Computed values

When Ca2 Mg1 Pt4 Si3 [P-4m2] is calculated with r²SCAN, the ⟨V_Bader⟩(Ca) is 13.1 Å^3, the ⟨V_Bader⟩(Mg) is 5.6 Å^3, the ⟨V_Bader⟩(Pt) is 26.6 Å^3 and the ⟨V_Bader⟩(Si) is 13.8 Å^3.

When Mn4CoRu3 [P4/mmm] is calculated with r²SCAN, the ⟨V_Bader⟩(Mn) is 10.3 Å^3, the ⟨V_Bader⟩(Co) is 12.9 Å^3 and the ⟨V_Bader⟩(Ru) is 16.6 Å^3.

We ran r²SCAN on LaNi3Rh2 [Cmmm] and found that its ⟨V_Bader⟩(La) is 19.4 Å^3, its ⟨V_Bader⟩(Ni) is 12.3 Å^3 and its ⟨V_Bader⟩(Rh) is 17.6 Å^3.

We ran r2SCAN+rVV10 on K2ReOCl5 (potassium oxopentachlororhenate(V)) [Pnma] and found that its ⟨V_Bader⟩(K) is 20.5 Å^3, its ⟨V_Bader⟩(Re) is 12.5 Å^3, its ⟨V_Bader⟩(O) is 16.7 Å^3 and its ⟨V_Bader⟩(Cl) is 28.8 Å^3.

When Al2 Cu1 Sc1 [Cmcm] is calculated with r²SCAN, the ⟨V_Bader⟩(Sc) is 11.8 Å^3, the ⟨V_Bader⟩(Cu) is 25.1 Å^3 and the ⟨V_Bader⟩(Al) is 14.0 Å^3.

We ran r²SCAN on Ca1 In6 Ni1 [P4/mmm] and found that its ⟨V_Bader⟩(Ca) is 16.9 Å^3, its ⟨V_Bader⟩(Ni) is 16.4 Å^3 and its ⟨V_Bader⟩(In) is 26.8 Å^3.

When Cd5ZnO6 [C2/m] is calculated with r²SCAN, the ⟨V_Bader⟩(Cd) is 13.7 Å^3, the ⟨V_Bader⟩(Zn) is 9.4 Å^3 and the ⟨V_Bader⟩(O) is 12.0 Å^3.

We ran r²SCAN on As1 Cu2 O5 [Pnnm] and found that its ⟨V_Bader⟩(Cu) is 9.2 Å^3, its ⟨V_Bader⟩(As) is 7.8 Å^3 and its ⟨V_Bader⟩(O) is 14.1 Å^3.

We ran r²SCAN on Au4 In1 Pd4 [I4/mmm] and found that its ⟨V_Bader⟩(Pd) is 15.9 Å^3, its ⟨V_Bader⟩(Au) is 17.7 Å^3 and its ⟨V_Bader⟩(In) is 14.2 Å^3.

When Ga1 Hf2 Mo1 [P4/mmm] is calculated with r²SCAN, the ⟨V_Bader⟩(Hf) is 15.3 Å^3, the ⟨V_Bader⟩(Mo) is 21.6 Å^3 and the ⟨V_Bader⟩(Ga) is 20.8 Å^3.

We ran r²SCAN on Ba1 Pt1 Zn2 [R3m] and found that its ⟨V_Bader⟩(Ba) is 30.3 Å^3, its ⟨V_Bader⟩(Pt) is 28.7 Å^3 and its ⟨V_Bader⟩(Zn) is 18.9 Å^3.

When Rh7 Sb1 [Fm-3m] is calculated with r²SCAN, the ⟨V_Bader⟩(Rh) is 14.4 Å^3 and the ⟨V_Bader⟩(Sb) is 14.6 Å^3.

We ran r²SCAN on ScGe (scandium monogermanide) [Cmcm] and found that its ⟨V_Bader⟩(Sc) is 12.0 Å^3 and its ⟨V_Bader⟩(Ge) is 26.1 Å^3.

When Zn3Fe2Al4O12 [C2/m] is calculated with r2SCAN+U, the ⟨V_Bader⟩(Zn) is 10.4 Å^3, the ⟨V_Bader⟩(Fe) is 7.4 Å^3, the ⟨V_Bader⟩(Al) is 3.2 Å^3 and the ⟨V_Bader⟩(O) is 12.4 Å^3.

We ran r²SCAN on Ag6 Ba2 La1 [P6/mmm] and found that its ⟨V_Bader⟩(Ba) is 27.5 Å^3, its ⟨V_Bader⟩(La) is 25.9 Å^3 and its ⟨V_Bader⟩(Ag) is 28.2 Å^3.

We ran r²SCAN on Mn2 Ru1 Sn1 [I-4m2] and found that its ⟨V_Bader⟩(Mn) is 12.2 Å^3, its ⟨V_Bader⟩(Ru) is 19.0 Å^3 and its ⟨V_Bader⟩(Sn) is 18.3 Å^3.

When Rh2 Zn5 [R-3m] is calculated with r²SCAN, the ⟨V_Bader⟩(Rh) is 17.4 Å^3 and the ⟨V_Bader⟩(Zn) is 12.2 Å^3.

We ran r²SCAN on Hf1 In1 Ir1 O6 [P42nm] and found that its ⟨V_Bader⟩(In) is 11.6 Å^3, its ⟨V_Bader⟩(Hf) is 10.1 Å^3, its ⟨V_Bader⟩(Ir) is 11.4 Å^3 and its ⟨V_Bader⟩(O) is 12.6 Å^3.

We ran r²SCAN on FePd3Pt2 [Cmmm] and found that its ⟨V_Bader⟩(Fe) is 10.1 Å^3, its ⟨V_Bader⟩(Pd) is 14.6 Å^3 and its ⟨V_Bader⟩(Pt) is 17.1 Å^3.

When Li2CaZrS4 [P2/m] is calculated with r²SCAN, the ⟨V_Bader⟩(Li) is 3.9 Å^3, the ⟨V_Bader⟩(Ca) is 12.4 Å^3, the ⟨V_Bader⟩(Zr) is 12.6 Å^3 and the ⟨V_Bader⟩(S) is 30.6 Å^3.

When Ba4HfNb9O18 [P4/mmm] is calculated with r²SCAN, the ⟨V_Bader⟩(Ba) is 21.9 Å^3, the ⟨V_Bader⟩(Hf) is 9.8 Å^3, the ⟨V_Bader⟩(Nb) is 12.2 Å^3 and the ⟨V_Bader⟩(O) is 12.4 Å^3.

When Ge1 Hf2 Ni6 [P-3m1] is calculated with r²SCAN, the ⟨V_Bader⟩(Hf) is 13.1 Å^3, the ⟨V_Bader⟩(Ni) is 12.9 Å^3 and the ⟨V_Bader⟩(Ge) is 14.1 Å^3.

We ran r²SCAN on SrCoIO6 [P312] and found that its ⟨V_Bader⟩(Sr) is 17.5 Å^3, its ⟨V_Bader⟩(Co) is 7.2 Å^3, its ⟨V_Bader⟩(I) is 8.7 Å^3 and its ⟨V_Bader⟩(O) is 14.2 Å^3.

When Br6 Rb3 Sn1 [R-3] is calculated with r2SCAN+rVV10, the ⟨V_Bader⟩(Rb) is 28.7 Å^3, the ⟨V_Bader⟩(Sn) is 18.7 Å^3 and the ⟨V_Bader⟩(Br) is 42.0 Å^3.

We ran r2SCAN+rVV10 on Ca1 O3 Sn2 [Pnma] and found that its ⟨V_Bader⟩(Ca) is 11.9 Å^3, its ⟨V_Bader⟩(Sn) is 25.5 Å^3 and its ⟨V_Bader⟩(O) is 14.9 Å^3.

We ran r²SCAN on Al1 Ru1 Y4 [C2/c] and found that its ⟨V_Bader⟩(Y) is 21.6 Å^3, its ⟨V_Bader⟩(Ru) is 31.9 Å^3 and its ⟨V_Bader⟩(Al) is 43.1 Å^3.

When La8ZnGa2 [C2/m] is calculated with r²SCAN, the ⟨V_Bader⟩(La) is 30.1 Å^3, the ⟨V_Bader⟩(Zn) is 31.4 Å^3 and the ⟨V_Bader⟩(Ga) is 33.5 Å^3.

We ran r²SCAN on F11 La1 Zr2 [Ibam] and found that its ⟨V_Bader⟩(La) is 17.8 Å^3, its ⟨V_Bader⟩(Zr) is 9.7 Å^3 and its ⟨V_Bader⟩(F) is 15.2 Å^3.

When Cs1 Nb1 O8 P2 [C2/m] is calculated with r²SCAN, the ⟨V_Bader⟩(Cs) is 37.3 Å^3, the ⟨V_Bader⟩(Nb) is 8.8 Å^3, the ⟨V_Bader⟩(P) is 2.9 Å^3 and the ⟨V_Bader⟩(O) is 17.0 Å^3.

We ran r2SCAN+rVV10 on Br12 Cl1 La7 [R-3] and found that its ⟨V_Bader⟩(La) is 24.4 Å^3, its ⟨V_Bader⟩(Br) is 38.1 Å^3 and its ⟨V_Bader⟩(Cl) is 23.8 Å^3.

We ran r2SCAN+U on NiAs2O6 [P-31m] and found that its ⟨V_Bader⟩(Ni) is 9.2 Å^3, its ⟨V_Bader⟩(As) is 5.7 Å^3 and its ⟨V_Bader⟩(O) is 11.2 Å^3.

We ran r²SCAN on O12 S3 Ti1 Zn1 [R3c] and found that its ⟨V_Bader⟩(Zn) is 8.7 Å^3, its ⟨V_Bader⟩(Ti) is 6.9 Å^3, its ⟨V_Bader⟩(S) is 3.4 Å^3 and its ⟨V_Bader⟩(O) is 15.6 Å^3.